HSE06 with spin–orbit coupling gives GaN/Al0.1875Ga0.8125N on GaN(10−10) (remark: this method failed a lab check: barrier for holes) a hole barrier from the first layer into the second of 0.0979 eV. a dielectric-dependent hybrid with spin–orbit coupling predicts that the interface of PbSn0.75Zr0.25O3 with SrSn0.75Zr0.25O3 grown on PbSn0.75Zr0.25O3(001) has a hole barrier from the first layer into the second of 1.14 eV, a theoretical first layer's gap of 3.79 eV and a theoretical second layer's gap of 5.23 eV. a dielectric-dependent hybrid with spin–orbit coupling gives β-Ga2O3/β-Al0.75In0.5Ga0.75O3 on β-Ga2O3(001) (remark: this method failed a lab check: barrier for holes) a hole barrier from the first layer into the second of -0.112 eV. HSE06 with spin–orbit coupling gives the interface of GaN with Ga₀.₄₃₇₅Al₀.₅₆₂₅N grown on GaN(0001) (remark: this method failed a lab check: barrier for holes) a hole barrier from the first layer into the second of 0.346 eV. a dielectric-dependent hybrid with spin–orbit coupling gives the interface of Pb₀.₅Ca₀.₅HfO₃ with SrHf₀.₂₅Zr₀.₇₅O₃ grown on KTa₀.₂₅Nb₀.₇₅O₃(001) a hole barrier from the first layer into the second of 1.54 eV, a theoretical first layer's gap of 4.34 eV and a theoretical second layer's gap of 5.98 eV. HSE06 with spin–orbit coupling predicts that the interface of GaAs with Ge grown on GaAs(110) has a hole barrier from the first layer into the second of -0.583 eV, a theoretical first layer's gap of 1.30 eV and a theoretical second layer's gap of 0.711 eV. As measured, the interface of GaAs with Ge has a valence band offset of 0.54 eV (in size, (001) face, Ge grown on GaAs(001)). HSE06 with spin–orbit coupling predicts that ZnO/Cd0.25Zn0.75O on ZnO(0001) (remark: this method failed a lab check: barrier for holes) has a hole barrier from the first layer into the second of -0.0613 eV. a dielectric-dependent hybrid with spin–orbit coupling predicts that the interface of LaLu₀.₅In₀.₅O₃ with Pb₀.₅Ba₀.₅ZrO₃ grown on LaSc₀.₇₅Lu₀.₂₅O₃(001) has a hole barrier from the first layer into the second of -0.234 eV, a theoretical first layer's gap of 5.92 eV and a theoretical second layer's gap of 4.18 eV. a dielectric-dependent hybrid with spin–orbit coupling gives the interface of K₀.₅Ag₀.₅Ta₀.₅Nb₀.₅O₃ with PbTiO₃ grown on K₀.₅Ag₀.₅Ta₀.₅Nb₀.₅O₃(001) a hole barrier from the first layer into the second of -0.819 eV, a theoretical first layer's gap of 3.11 eV and a theoretical second layer's gap of 2.42 eV. a dielectric-dependent hybrid with spin–orbit coupling gives the interface of SrHfO₃ with SrHf₀.₂₅Zr₀.₇₅O₃ grown on Ca₀.₅Pb₀.₅HfO₃(001) a hole barrier from the first layer into the second of 0.0220 eV, a theoretical first layer's gap of 6.40 eV and a theoretical second layer's gap of 6.01 eV. a dielectric-dependent hybrid with spin–orbit coupling gives the interface of β-Ga1.25Al0.75O3 with β-Ga1.5Al0.5O3 grown on β-Ga1.5Al0.5O3(001) (remark: this method failed a lab check: barrier for holes) a hole barrier from the first layer into the second of -0.0858 eV. a dielectric-dependent hybrid with spin–orbit coupling gives β-Al0.5Ga1.5O3/β-Al1.5In0.25Ga0.25O3 on β-Ga2O3(−201) (remark: this method failed a lab check: barrier for holes) a hole barrier from the first layer into the second of 0.160 eV. a dielectric-dependent hybrid with spin–orbit coupling predicts that the interface of Sr₀.₅Ca₀.₅Hf₀.₅Sn₀.₅O₃ with SrZrO₃ grown on SrZrO₃(001) has a hole barrier from the first layer into the second of -0.141 eV, a theoretical first layer's gap of 6.42 eV and a theoretical second layer's gap of 5.93 eV. a dielectric-dependent hybrid with spin–orbit coupling gives the interface of β-Al₀.₂₅In₀.₂₅Ga₁.₅O₃ with β-Al₀.₇₅In₀.₅Ga₀.₇₅O₃ grown on β-Al₀.₂₅In₀.₂₅Ga₁.₅O₃(010) (remark: this method failed a lab check: barrier for holes) a hole barrier from the first layer into the second of 0.000103 eV. a dielectric-dependent hybrid with spin–orbit coupling predicts that SrZrO3/BaZrO3 on SrZrO3(001) has a hole barrier from the first layer into the second of -0.119 eV, a theoretical first layer's gap of 5.93 eV and a theoretical second layer's gap of 5.28 eV. a dielectric-dependent hybrid with spin–orbit coupling predicts that PbHfO3/KTa0.75Nb0.25O3 on PbHfO3(001) has a hole barrier from the first layer into the second of 0.590 eV, a theoretical first layer's gap of 3.48 eV and a theoretical second layer's gap of 3.20 eV. a dielectric-dependent hybrid with spin–orbit coupling predicts that the interface of PbSn₀.₅Zr₀.₅O₃ with PbSnO₃ grown on KTaO₃(001) has a hole barrier from the first layer into the second of 0.178 eV, a theoretical first layer's gap of 3.10 eV and a theoretical second layer's gap of 3.18 eV. a dielectric-dependent hybrid with spin–orbit coupling predicts that the interface of β-Ga₁.₇₅In₀.₂₅O₃ with β-In₀.₅Al₀.₅GaO₃ grown on β-Al₁.₅In₀.₅O₃(010) (remark: this method failed a lab check: barrier for holes) has a hole barrier from the first layer into the second of -0.246 eV. a dielectric-dependent hybrid with spin–orbit coupling gives the interface of β-Al₁.₂₅In₀.₅Ga₀.₂₅O₃ with β-In₀.₅Al₁.₅O₃ grown on β-Ga₂O₃(001) (remark: this method failed a lab check: barrier for holes) a hole barrier from the first layer into the second of 0.155 eV. a dielectric-dependent hybrid with spin–orbit coupling predicts that the interface of SrGe₀.₇₅Zr₀.₂₅O₃ with SrTiO₃ grown on Sr₀.₅Pb₀.₅TiO₃(001) has a hole barrier from the first layer into the second of -0.255 eV, a theoretical first layer's gap of 4.64 eV and a theoretical second layer's gap of 3.44 eV. a dielectric-dependent hybrid with spin–orbit coupling predicts that the interface of AgNbO₃ with NaNbO₃ grown on BiGa₀.₅Sc₀.₅O₃(001) has a hole barrier from the first layer into the second of 0.723 eV, a theoretical first layer's gap of 2.27 eV and a theoretical second layer's gap of 3.29 eV. HSE06 with spin–orbit coupling gives the interface of Zn₀.₆₂₅Mg₀.₃₇₅O with ZnO grown on ZnO(0001) (remark: this method failed a lab check: barrier for holes) a hole barrier from the first layer into the second of -0.334 eV. a dielectric-dependent hybrid with spin–orbit coupling predicts that the interface of SrHfO₃ with Ca₀.₅Ba₀.₅SnO₃ grown on SrZrO₃(001) has a hole barrier from the first layer into the second of 0.156 eV, a theoretical first layer's gap of 6.43 eV and a theoretical second layer's gap of 3.78 eV. a dielectric-dependent hybrid with spin–orbit coupling gives the interface of LaScO₃ with KTaO₃ grown on LaScO₃(001) a hole barrier from the first layer into the second of -0.0623 eV, a theoretical first layer's gap of 6.17 eV and a theoretical second layer's gap of 3.65 eV.